{"formula": "rhombohedral diantimony tritelluride", "sg": "R-3m", "case": "sulfur-on-tellurium substitution (S_Te), 6c site, 3-fold coordinated by antimony, average site–Sb distance 3.00 Å", "xc": "DD-RSH-CAM", "closest sulfur–antimony distance, charge state 0 [Å]": 2.66, "off-center displacement of S (charge state 0) [Å]": 0.50}